Computed values

| crystal | symmetry | case | theory | remark | result |
|---|---|---|---|---|---|
| gas-phase dissociative ionization e⁻ + TeHPh → TeH + Ph⁺ + 2 e⁻ | - | - | ωB97M-V//ωB97X-D3(BJ) | not checked against measurements | thermochemical threshold energy at 0 K 10.72 eV |
| an O vacancy near the interface of HfO2 on Si(001) | - | 6.5 Å into the amorphous HfO2 from interface 1, the upper (001) face of Si against HfO2, at a site bonded to 3 Hf | HSE06 | one site in one model; shallow levels aren't counted; a lower structure may be missing | stable charge with the Fermi level at the VBM of Si 2 e; stable charge with the Fermi level at the CBM of Si 1 e |
| indium zinc oxide (amorphous, 2 In per 1 Zn) | - | In atom (bonded to 5 O; 2.02 Å from the defect) at an O vacancy (charge +2; the missing O was bonded to 4 In; nearest metals In at 2.0 Å, In at 2.1 Å, In at 2.3 Å, In at 2.6 Å and In at 3.4 Å) | HSE06 on r2SCAN geometries | such values missed their lab check, which had only other elements; a learned potential made the glass | quadrupole coupling C_Q of ¹¹⁵In 258 MHz |
| CH3CHNCH3* on Ru(10-11) | - | - | optB88-vdW//rev-vdW-DF2 | the same calculation in rev-vdW-DF2 missed its lab check | adsorption energy (negative if bound) -2.15 eV; formation energy (against CH4(g), NH3(g) and H2(g)) 1.26 eV |
| the gas-phase dissociative ionization e⁻ + NbFCl → NbCl⁺ + F + 2 e⁻ | - | - | CCSD(T)//ωB97X-D3(BJ) | not checked against measurements | thermochemical threshold energy at 0 K 13.71 eV |
| indium(III) phosphide | F-43m | B_In at the (111) intrinsic stacking fault, in the q = 0 charge state | r2SCAN (VASP) | - | Bader charge of B (on the site nearest the fault plane) 0.5 e; shortest B-P distance (on the site nearest the fault plane) 2.088 Å; displacement of B off its site (on the site nearest the fault plane) 0.02 Å; Bader charge of B (far from the fault) 0.5 e; shortest B-P distance (far from the fault) 2.085 Å; displacement of B off its site (far from the fault) 0.00 Å |
| C5H7O2* (acac) → CH3C(O)CHC(CH2)O* + H* on mixed Al/Ir-terminated IrAl(110) | - | acac: acetylacetonate | optB88-vdW//rev-vdW-DF2 | the same calculation in rev-vdW-DF2 missed its lab check | activation barrier from the adsorbed reactant 0.67 eV |
| gas-phase reaction CH3N(CH3)CCH → CH3NCCH + CH3 | - | - | RPBE//PBE0-D3(BJ) | - | reaction enthalpy at 298 K 222.2 kJ/mol |
| aqueous cleavage of the Sn-O bond of Sn(CH3)(OH)2-OSn(OH)2CH3 (a cluster model of a tin-oxo resist) by acid hydrolysis with H3O⁺ | - | 3 additional explicit water molecules, 1 M etchant, hydrolysis | PBE0-D3(BJ)/SMD//B3LYP-D4 | this method missed its lab check; includes the metal's uptake of water; the metal may hold too few waters; forms with a further bridge, which can be much lower, were left out | Gibbs energy of the reactant complex relative to the separated reactants (25 °C) -27.7 kJ/mol; Gibbs energy of the product complex relative to the separated reactants (25 °C) -14.5 kJ/mol |
| wurtzite gallium(III) nitride | P6_3mc | fluorine–fluorine defect pair (F_{i}–F_{i}), charge -1, spin 1/2, about Cs symmetry, nucleus: Ga with 4 N at 1.96 to 1.97 Å, 2.46 Å from the atom with the most spin | DD-PBE0 on HSE06 geometries | the isotropic part lacks core polarization | isotropic ⁶⁹Ga hyperfine coupling a -79.0 MHz; axial ⁶⁹Ga hyperfine coupling b (A∥ = a + 2b) 2.51 MHz |
| Ti substituting for one Si atom at a depth of 1.6 Å in Ni/Si-terminated NiSi(010) | - | c > a > b cell setting | BEEF-vdW on rescaled rev-vdW-DF2 geometries | the same calculation in rev-vdW-DF2 missed its lab check on pure metals | substitution energy (Ti taken from solid Ti, Si returned to solid Si) 0.28 eV; segregation energy (from the like site 5.0 Å deep, negative if this site is favored) -0.44 eV |
| Pt on S's site in free-standing monolayer 1T-PtS2 | - | - | HSE06 | such values missed their lab check | transition level above valence band (+1/0) -0.16 eV; transition level below conduction band (+1/0) 2.85 eV; transition level relative to the vacuum level (+1/0) -7.18 eV |